Simulation summary

When RuWO4 (Cmmm) ((1+1) SL) is calculated with PBEsol+DMFT, the largest persistent d-electron local moment in the paramagnet is 0.291 μB, the maximum short-time (τ = 0) d-shell moment is 1.346 μB and the m*/m_band is 1.348.
When Co3Ni3Cu2 (Pmm2) ((1+1) SL) is calculated with PBEsol+DMFT, the largest persistent d-electron local moment in the paramagnet is 1.052 μB, the maximum short-time (τ = 0) d-shell moment is 1.668 μB and the m*/m_band is 2.557.
When VZnAlGa (Pmm2) (2 + 2 superlattice) is calculated with PBEsol+DMFT, the largest persistent d-electron local moment in the paramagnet is 0.501 μB, the maximum short-time (τ = 0) d-shell moment is 2.005 μB and the m*/m_band is 1.457.
When VFeNiPt (P4/mmm) ((1+1) SL) is calculated with PBEsol+DMFT, the largest persistent d-electron local moment in the paramagnet is 0.991 μB, the maximum short-time (τ = 0) d-shell moment is 2.071 μB and the m*/m_band is 1.957.